{"compound": "LaPd2Au3", "space_group": "P6/mmm", "method": "r²SCAN", "width of the hyperbolic frequency range [eV]": 0.00, "interband ε2 averaged over 800–2500 nm": 56}
{"compound": "Sr3Pd2Sn9", "space_group": "Immm", "method": "r²SCAN", "CIELAB lightness": 82, "a*": -1, "CIE b*": 0.00, "CIELAB chroma C*": 1}
{"compound": "Ca3Mn2Cu2As4", "space_group": "P-3m1", "method": "r²SCAN", "C11 [GPa]": 145, "C12 [GPa]": 44.0, "C13 [GPa]": 30.2, "C33 [GPa]": 102, "C44 [GPa]": 40.5, "C14 [GPa]": 3.1}
{"compound": "C20H18Fe3N4O18", "space_group": "P-1", "method": "r²SCAN+rVV10", "C11 [GPa]": 76.3, "C12 [GPa]": 12.0, "C13 [GPa]": 18.6, "C22 [GPa]": 86.6, "C23 [GPa]": 34.6, "C33 [GPa]": 133}
{"compound": "Ti2O(PO4)2", "space_group": "P-1", "method": "r²SCAN", "splitting of the top two valence bands [eV]": 0.12}
{"compound": "Ce2NiPuS5", "space_group": "Cmc21", "method": "r²SCAN", "net magnetic moment μ [μB per atom]": 0.67}
{"compound": "SrCaH2Cl2", "space_group": "P4mm", "method": "r²SCAN", "dNN(Ca–H) [Å]": 2.37, "dNN(Sr–H) [Å]": 2.45, "dNN(Ca–Cl) [Å]": 2.99, "dNN(Sr–Cl) [Å]": 3.01}
{"compound": "SrPd4SnP2", "space_group": "P4/mmm", "method": "r²SCAN", "real part of the dielectric function at 633 nm": -6.1, "optical dielectric constant (imaginary part, 633 nm)": 11}
{"compound": "Cs2OSeCl4", "space_group": "Cmcm", "method": "HSE06", "calculated band-gap energy [eV]": 4.01}
{"compound": "HfTi5N4", "space_group": "C2/m", "method": "r²SCAN", "interband ε2 at 0.5 eV": 53, "interband ε2 at 0.75 eV": 39, "interband ε2 at 1 eV": 34, "interband ε2 at 1.25 eV": 31, "interband ε2 at 1.5 eV": 27, "interband ε2 at 2 eV": 18}
{"compound": "C20H12N2O4Pb", "space_group": "P-1", "method": "r²SCAN + spin-orbit coupling", "valence-band spin splitting [meV]": 0.00, "valence-band spin-splitting strength αv [eV Å]": 0.00, "energy separation of the spin-split conduction bands [meV]": 0.00, "conduction-band spin-splitting coefficient α [eV Å]": 0.00}
{"compound": "LaAl3H12", "space_group": "R-3m", "method": "r²SCAN", "mean atomic volume [Å3/atom]": 12.4}
{"compound": "LaPt5Si3", "space_group": "Cmcm", "method": "r²SCAN", "real part of the dielectric function at 633 nm": 3.4, "optical dielectric constant (imaginary part, 633 nm)": 18}
{"compound": "HoNiC2", "space_group": "Amm2", "method": "r²SCAN", "5d orbital population per Ho atom (occupied states)": 2.0, "normalized first moment of the occupied Ho 5d projected density of states about EF [eV]": -4.27, "3d orbital population per Ni atom (occupied states)": 8.7, "normalized first moment of the occupied Ni 3d projected density of states about EF [eV]": -2.96, "2p orbital population per C atom (occupied states)": 3.3, "normalized first moment of the occupied C 2p projected density of states about EF [eV]": -5.73}
{"compound": "TiTa2Nb6", "space_group": "C2/m", "method": "r²SCAN", "interband ε2 at 0.5 eV": 145, "interband ε2 at 0.75 eV": 60, "interband ε2 at 1 eV": 29, "interband ε2 at 1.25 eV": 19, "interband ε2 at 1.5 eV": 16, "interband ε2 at 2 eV": 14}
{"compound": "TlMn4O8", "space_group": "C2/m", "method": "r²SCAN+U", "formation energy [eV per atom]": -1.74}
{"compound": "K4LaNp3Te8", "space_group": "R-3m", "method": "r²SCAN+rVV10", "Np local moment [μ_B]": 3.86}
{"compound": "Sc3PtO", "space_group": "Cmcm", "method": "r²SCAN", "3d orbital population per Sc atom (occupied states)": 1.8, "normalized first moment of the occupied Sc 3d projected density of states about EF [eV]": -2.21, "5d orbital population per Pt atom (occupied states)": 8.9, "normalized first moment of the occupied Pt 5d projected density of states about EF [eV]": -3.91, "2p orbital population per O atom (occupied states)": 5.0, "normalized first moment of the occupied O 2p projected density of states about EF [eV]": -6.21}
{"compound": "Zr2ON2", "space_group": "P1", "method": "r²SCAN", "B/G": 2.15, "longitudinal acoustic velocity [km/s]": 7.72, "S-wave velocity VS [km/s]": 4.14, "Debye sound velocity vD [km/s]": 4.62, "characteristic Debye temperature Θ [K]": 585, "minimum phonon thermal conductivity [W/(m·K)]": 1.6}
{"compound": "CaZn2Ga2", "space_group": "I4/mmm", "method": "r²SCAN", "formation energy [eV per atom]": -0.41}
{"compound": "K3Y3ThTe8", "space_group": "R-3m", "method": "r²SCAN+rVV10", "3p orbital population per K atom (occupied states)": 6.0, "mean energy of the filled potassium 3p states measured from the valence band edge [eV]": -13.68, "4d orbital population per Y atom (occupied states)": 1.8, "6d orbital population per Th atom (occupied states)": 2.4, "5f orbital population per Th atom (occupied states)": 0.6, "mean energy of the filled thorium 5f states measured from the valence band edge [eV]": -0.89}
{"compound": "Rb2CoF4", "space_group": "I4/mmm", "method": "r²SCAN+U", "B/G": 2.32, "longitudinal acoustic velocity [km/s]": 4.14, "S-wave velocity VS [km/s]": 2.17, "Debye sound velocity vD [km/s]": 2.42, "characteristic Debye temperature Θ [K]": 282, "minimum phonon thermal conductivity [W/(m·K)]": 0.72}
{"compound": "RbEuBi", "space_group": "P4/nmm", "method": "r²SCAN+rVV10", "spontaneous magnetization [T]": 0.61}
{"compound": "BaFeF6", "space_group": "I4/mmm", "method": "r²SCAN+U", "splitting between the top valence band and the next same-spin band [eV]": 1.28, "energy distance to the opposite-spin VBM [eV]": 1.11}